First-principles data

Task: estimate the r²SCAN+rVV10 result for an O atom (bonded to C) of gaseous carbonyl sulfide (COS) (isolated molecule).
Answer: bond length O-C 1.16 Å

Task: estimate the LAK result for a Ta vacancy in a stack of amorphous HfO2 between TaN(001) electrodes (in the electrode's outer plane at interface 1, at a site bonded to 5 N + 1 O, 8.0×10¹³ per cm²) (remark: one site in one model; not checked against measurements).
Answer: formation energy at the electrode's Fermi level (against bcc Ta) -0.29 eV

Q: What does r²SCAN+rVV10//rev-vdW-DF2 give for the reaction Rh(CH2CHCHCH2)Cp(g) + 5/11 (CH3)3CNH2(g) → Rh(s) + 57/22 CH2CHCHCH2(g) + 5/11 HCN(g) (remark: this method missed its lab check, putting depositions too far uphill)?
A: The electronic reaction energy is 2.03 eV, the reaction free energy with each gas at 1 bar (200 °C) is 0.42 eV, the reaction free energy with each gas at 1 bar (300 °C) is 0.11 eV and the reaction free energy with each gas at 1 bar (400 °C) is -0.20 eV.

Task: estimate the hybrid DFT (HSE06) result for nitrogen on the silicon site (N_Si) in zinc-blende SiGe (ordered compound, not a random alloy, M_tot(q = 0) = 1 μB, M_tot(q = -1) = 0 μB, q = -1 in a local, not global, energy minimum) (remark: the same atoms are lower as another defect).
Answer: mass-weighted displacement ΔQ between the charge states (0/-1) 0.65 amu^½ Å and largest displacement of an atom between the charge states (0/-1) 0.02 Å